Computed values

At the r²SCAN level, Li2AuIn [F-43m, no. 216] shows a mean Bader charge (Li) of 0.86 e, a mean Bader charge (Au) of -1.62 e and a mean Bader charge (In) of -0.10 e.
According to r2SCAN+U, BaYbFe4O7 [P21, no. 4] has a mean Bader charge (Ba) of 1.58 e, a mean Bader charge (Yb) of 2.10 e, a mean Bader charge (Fe) of 1.47 e and a mean Bader charge (O) of -1.36 e.
At the r²SCAN level, Ta2Co [I4/mcm, no. 140] shows a mean Bader charge (Ta) of 0.65 e and a mean Bader charge (Co) of -1.30 e.
At the r²SCAN level, Cu2CdSiSe2S2 [C2, no. 5] shows a mean Bader charge (Cu) of 0.48 e, a mean Bader charge (Cd) of 0.89 e, a mean Bader charge (Si) of 2.38 e, a mean Bader charge (Se) of -0.96 e and a mean Bader charge (S) of -1.15 e.